BiSb3Se3Te3 (Cm), As substituting for Se (site 2 of 3), 1 in 9 by PBE+D3(BJ) -> substitution energy E_sub 0.9 eV